Calculations on HfWO$_{4}$ (space group Cmmm) with DFT-PBE yield a density of states within about 0.2 eV of the Fermi level of 0.747 states/eV per atom.
Calculations on MgAgAs-type LuAuSn (uniaxial strain ε = -1.6% along [001]) with PBE+D3(BJ) yield a density of states within about 0.2 eV of the Fermi level of 0.077 states/eV per atom.
With DFT-PBEsol, we obtain for CaGeP$_{2}$ (space group P3m1) (remark: doubtful) a density of states within about 0.2 eV of the Fermi level of 0.342 states/eV per atom.
With DFT (r2SCAN), we obtain for NaCl-type SnSb (uniaxial strain ε = -1% along [111]) (remark: doubtful: the k-mesh, or the interpolation on it, may be too coarse) a density of states within about 0.2 eV of the Fermi level of 0.404 states/eV per atom and a mean Fermi velocity of 14.05 10⁵ m/s.
Calculations on A15 V3Sn (space group Pm-3n) (+1.5% biaxial strain in the (001) plane, other dimensions held) with DFT (r2SCAN) yield a density of states within about 0.2 eV of the Fermi level of 1.301 states/eV per atom.
Calculations on Ta (space group Im-3m) with PW91 yield a density of states within about 0.2 eV of the Fermi level of 1.313 states/eV per atom and a mean Fermi velocity of 6.122 10⁵ m/s.
Calculations on a 2D sheet of VS$_{2}$ with DFT-PBEsol (remark: doubtful) yield a density of states within about 0.2 eV of the Fermi level of 0.472 states/eV per atom.
With revPBE, we obtain for NiTi$_{2}$ (space group Fm-3m) a density of states within about 0.2 eV of the Fermi level of 1.863 states/eV per atom.